First-principles data

With SevenNet-l3i5 (machine-learned potential), we obtain for Al₅Cu₂Ni₂Rh in P4mm, No. 99 (-0.5% (001) biaxial strain) an energy difference ΔE with respect to the unstrained lattice of 0.126 meV/atom and an average in-plane stress (tensile positive) of -0.337 GPa.